Simulation summary

Within r2SCAN, rock-salt gallium monotelluride is found to have a lattice constant a of 5.859 Å, a density of 6.517 g/cm³, a mean distance to the nearest neighbour of 2.929 Å and a mean distance from Ga to its 6 nearest neighbours of 2.929 Å. In experiments on GaTe (monoclinic, C2/m), the density is 5.44 g/cm³.
CoNiSi2 in Pmn21 (2 + 2 superlattice) was studied in r2SCAN, where its density of states within about 0.4 eV of the Fermi level equals 0.384 states/eV per atom.
CoNiAu₂Cu₂In₂ in P4̄m2 (1:1 superlattice) was studied in r2SCAN (remark: not the ground state; doubtful: differences from other cells or methods may come from unequal k-meshes, smearings or other settings), where its mean distance to the nearest neighbour equals 2.694 Å, its lattice constant a equals 4.153 Å, its lattice constant c equals 6.986 Å, its mean distance from Ni to its 14 nearest neighbours equals 2.879 Å and its mean distance from Co to its 14 nearest neighbours equals 2.898 Å.
NbMoCN in P3̄m1 (2:2 superlattice) was studied in vdW-DF, where its density of states within about 0.4 eV of the Fermi level equals 0.573 states/eV per atom.
La₂FeRuGe₂ (lanthanum iron ruthenium germanide) in P2₁/m (2:2 superlattice) was studied in r2SCAN, where its density of states within about 0.4 eV of the Fermi level equals 0.717 states/eV per atom, its shear modulus (Hill average) equals 36.07 GPa, its Young's modulus (Hill average) equals 92.06 GPa, its Poisson's ratio (Hill average) equals 0.276, its longitudinal speed of sound in a polycrystal equals 3.949 km/s and its transverse speed of sound in a polycrystal equals 2.195 km/s.
Within PBEsol, Sc₂SeSF₂ in P4mm (1:1 superlattice) is found to have a hole mass (harmonic mean over directions) of 0.460 m_e.
Within r2SCAN, TiB in Pnma is found to have an energy of formation of -0.89 eV/atom. When it is measured, the formation enthalpy is -160.2 kJ/mol (orthorhombic, 298 K).
Within SevenNet-0 (machine-learned potential), BaSrGaNbO₆ in R3̄m (2:2 superlattice) is found to have a shear modulus (Hill average) of 74.57 GPa, a Young's modulus (Hill average) of 191.6 GPa, a Poisson's ratio (Hill average) of 0.285, a longitudinal speed of sound in a polycrystal of 6.396 km/s, a transverse speed of sound in a polycrystal of 3.509 km/s and an elastic Debye temperature of 492.1 K.
Within r2SCAN, scheelite-type calcium molybdenum oxide is found to have a lattice constant a of 5.236 Å, a lattice constant c of 11.39 Å, a density of 4.253 g/cm³, a mean distance to the nearest neighbour of 1.891 Å and a mean distance from Mo to its 4 nearest neighbours of 1.780 Å. Experiment gives CaMoO4 (I41/a) a = 5.226, c = 11.43 Å (scheelite, 298 K, X-ray diffraction) and a density of 4255 kg/m³ (tetragonal 4/m, single crystal).
Within rSCAN, VMoC₂ (vanadium molybdenum carbide) in P3m1 (2:2 superlattice) is found to have a density of states within about 0.4 eV of the Fermi level of 0.601 states/eV per atom.
HfW₂N (hafnium tungsten nitride) in P4/nmm was studied in r2SCAN, where its energy of formation equals -0.89 eV/atom.
intermetallic Pt₃Au in Pm3̄m was studied in r2SCAN, where its density equals 20.51 g/cm³, its mean distance to the nearest neighbour equals 2.818 Å, its lattice constant a equals 3.986 Å and its mean distance from Au to its 12 nearest neighbours equals 2.818 Å.